Computed values

[r2SCAN] HfWO4 (P21/c, No. 14): density ρ = 10.11 g/cm3, E_hull (compound itself excluded from the hull) = 24 meV/atom, cohesive energy Ec = 7.21 eV/atom, DOS at EF = 0.07 per eV per atom
[r2SCAN] MnGaB (Imma): E_f = -0.26 eV/atom
[r2SCAN] ErFe4P2 (P42/mnm, No. 136) (remark: 4f moments left out): maximum atomic magnetic moment μ_max = 2.68 Bohr magnetons, Js = 1.25 T, magnitude of the spin polarisation of the Fermi-level density of states = 66 %, energy gain of the FM state over the most stable alternative spin configuration = 42 meV per magnetic atom
[r2SCAN] Cm6NiSb2 (P-62m): bulk elastic modulus = 60 GPa
[r2SCAN] WNF (I41/a): E_f = -1.31 eV/atom
[r2SCAN] V2AgAl (P4/nmm, No. 129): maximum atomic magnetic moment μ_max = 1.95 Bohr magnetons, Js = 0.04 T, magnitude of the spin polarisation of the Fermi-level density of states = 5 %
[r2SCAN+rVV10] P2N3Se (Cmc21, No. 36), no spin: mean atomic volume = 14.5 Å³ per atom
[r2SCAN+rVV10] Y2ZnSe4 (Fd-3m, No. 227): mean atomic volume = 26.5 Å³ per atom
[derived from the RPA on the spins' coupling (on r2SCAN+U's orbitals)] infinite-layer CaCuO2: RPA stabilization energy of the lowest antiferro- or ferrimagnetic order over FM = 257 meV per magnetic atom
[r2SCAN+rVV10] LaWO5 (Cmmm, No. 65): maximum atomic magnetic moment μ_max = 0.22 Bohr magnetons, Js = 0.00 T, energy gain of the FM state over the most stable alternative spin configuration = -13 meV per magnetic atom
[r2SCAN] SrAg2SnO4 (P-1, No. 2): mean atomic volume = 14.4 Å³ per atom
[PBE0] Si13CO28 (I-4): density ρ = 2.29 g/cm3, E_hull (compound itself excluded from the hull) = 51 meV/atom